First-principles data

r²SCAN ΔSCF on r²SCAN+rVV10 geometries gives a surface Pd atom (bonded to H and 9 Pd, and to Si of the adsorbate; 0.1 Å above the adsorbate-free surface's top heavy atom; one of 3 alike) beside reacted SiH3(NiPr2) (split into C6H14NSi (on Pd) and 3 × H (on Pd)) on adsorbate-free Pd (111) facet (at a coverage of 0.95/nm²) (remark: its lab check passed, but had no case like this; other products may be lower) a Pd 3d5/2 binding energy (referenced to the Fermi level, calibrated to one measured line) of 336.07 eV, a Pd 3d5/2 core-level shift with respect to the substrate line of 0.98 eV, a Pd 3d5/2 XPS shift due to initial-state effects, measured from the substrate's own peak of 0.38 eV and a relaxation contribution to the Pd 3d5/2 chemical shift with respect to the substrate peak of 0.60 eV.